Simulation summary

formula	case	functional	remark	result
single aluminum adatom on ruthenium (0001) subjected to 1.5% in-plane biaxial compression	-	transition-state theory on PBEsol with r2SCAN+rVV10's prefactor	not checked against measurements; only a scale, as the barrier is under 3 kT	single-path hopping rate in the most favourable direction at 400 °C 2.6e+11 s⁻¹
h-BN-like BeO with 25% Zn substitution on the cation sublattice, layers constrained to be planar	zero external stress, random alloy modelled by one Be36Zn12O48 SQS	LDA	not checked against measurements	a 2.837 Å; c-axis lattice parameter 4.773 Å
the reaction Ru(C6H6)(chd)* → Ru(C6H6)* + chd* on Al-terminated RuAl(100) precovered with 1.9 CH3CH(CH2)CH3 per nm²	1.61 nm² cell, chd: 1,3-cyclohexadiene	harmonic transition-state theory on rev-vdW-DF2	this method missed its lab check on clean surfaces' barriers; no saddle, and the path may rise further; may be too fast, as any rise to the separated fragments isn't counted	log10(k_f/s⁻¹) at 200 °C -19.1; log10(k_f/s⁻¹) at 300 °C -13.6; log10(k_f/s⁻¹) at 400 °C -9.7; log10 γ (reaction probability per gas-phase collision with the surface, no blocking by the layer, 300 °C) -24.9
interstitial H atom close to the interface between Al2O3 and 4H-SiC(0001)	2.5 Å into the 4H-SiC from interface 2, the C face, (000-1), of 4H-SiC against Al2O3, bonded to 1 C + 1 Si at charge +1, bonded to 1 C at charge -1	TASK	one site in one model; shallow levels aren't counted	favored charge state with the Fermi energy at the 4H-SiC VBM 1 e; equilibrium defect charge with E_F aligned to the bottom of the conduction band of 4H-SiC -1 e
protolysis reaction VCl4(g) + (CH3)2NNH2(g) → V(CH3N(CH3)NH)Cl3(g) + HCl(g)	-	ωB97M-V//ωB97X-D3(BJ)	this method missed its lab check on transition metals' reaction enthalpies	Δ_rH(298 K) -48.3 kJ mol⁻¹; ΔG_rxn (100 °C, 1 bar) -39.4 kJ mol⁻¹; ΔG_rxn (200 °C, 1 bar) -37.1 kJ mol⁻¹; ΔG_rxn (300 °C, 1 bar) -35.1 kJ mol⁻¹; ΔG_rxn (400 °C, 1 bar) -33.2 kJ mol⁻¹
bare TiN(100)	one impact of a neutral 35 eV Ar atom, incident along the normal, aimed at a point 0.1 Å from the highest Ti atom, on a line that passes 0.10 Å from Ti 0.2 Å below the top and 0.10 Å from N 2.2 Å below the top, slab at 0 K, depths below the host's highest atom, negative above it	r2SCAN molecular dynamics	one trajectory, not a mean	projectile depth in the 1 fs snapshot -4.07 Å; projectile depth in the 6 fs snapshot -3.42 Å; projectile depth in the 11 fs snapshot -2.77 Å; projectile depth in the 16 fs snapshot -2.12 Å; projectile depth in the 21.2 fs snapshot -1.48 Å; projectile depth in the 25.1 fs snapshot -1.13 Å
bilayer of ZrSSe (S-Zr-Se from the bottom) in AbC AbC stacking	bottom-up stacking notation, uppercase anions	r2SCAN+rVV10	-	distance from the top atomic plane of the lower layer to the bottom atomic plane of the upper layer 3.050 Å; wavenumber of the rigid-layer shear mode 18.1 cm⁻¹; rigid-layer LBM frequency 35.0 cm⁻¹
rhombohedral (R3m) InGaZnO4 in which 4% of the Ga is replaced by Ta ([Ta] = 4.9×10²⁰ cm⁻³)	Ga/Zn layer-ordered crystal, periodic neutral dopants, pristine r2SCAN cell, no SOC	TASK on r2SCAN geometries	not checked against measurements	penetration of the Fermi level into the rigid conduction band of the undoped host filled with as many electrons 1.051 eV; D(E_F) for rigid bands of the pure host at matched electron density 1.7e+21 per eV per cm³